At the r2SCAN+rVV10 level, gadolinium-doped tetragonal Hf0.5Zr0.5O2 (space group P42/nmc) with Gd on 12.5% of its cation sites and compensating vacancies on 3.12% of its O sites (zero pressure, one Hf14Zr14Gd4O62 SQS) (remark: this method missed its lab check; the tetragonal cell is distorted, and is tetragonal only on average; nearer to cubic than to tetragonal) shows an energy relative to the polar Pca21 phase of -26.2 meV per formula unit.
At the DD-r2SCAN level, a Co interstitial defect (Co_i) in 4H-SiC (total magnetic moment 2 μB for q = +1 and 1 μB for q = 0, metastable configuration at q = +1) (remark: one charge is never the lowest (negative U); such barriers missed their lab check, and real ones can be far lower) shows a Marcus capture barrier (electron capture at charge +1) of 0.97 eV and a Marcus capture barrier (hole capture at charge 0) of 0.88 eV.
According to RPBE//rev-vdW-DF2, a cyclo[CH(SiH3)CHCHCHCH] adsorbate on PtSi(011) with Si termination (axes b < a < c) (remark: the same calculation in rev-vdW-DF2 missed its lab check) has an adsorption energy (negative if bound) of -0.94 eV and a formation energy (against SiH4(g), CH4(g) and H2(g)) of 5.73 eV.
At the ωB97M-V//ωB97X-D3(BJ) level, gaseous OF2 (name: oxygen difluoride) shows a O 2p share of the extra electron's orbital in the much stretched anion of 85 %, a F 2p share of the extra electron's orbital in the much stretched anion of 14 % and a root-mean-square radius of the extra electron's orbital in the much stretched anion of 1.0 Å.